Simulation summary

A defect pair of titanium at the silicon position and a hydrogen interstitial defect in 4H-CSi (4H polytype, charge 0, spin 1/2, on the quasi-cubic site of Si, about Cs symmetry, nucleus: Ti with 1 H at 1.78 Å and 5 C at 1.98 to 2.55 Å, part of the defect and with the most spin) was studied in r2SCAN on HSE06 geometries (remark: this charge is never the stable one), where its N↑ − N↓ in the atom's Voronoi cell equals 0.704 electrons. Within r2SCAN on HSE06 geometries, a defect pair of sulfur at the oxygen position and zirconium at the hafnium position in m-HfO2 (charge +1, spin 1/2, on the O site with 3 Hf at a mean 2.08 Å, about C1 symmetry, nucleus: Hf with 6 O at 2.05 to 2.25 Å and 1 S at 2.43 Å, 2.43 Å from the atom with the most spin) (remark: this charge is never the stable one) is found to have a N↑ − N↓ in the atom's Voronoi cell of 0.013 electrons.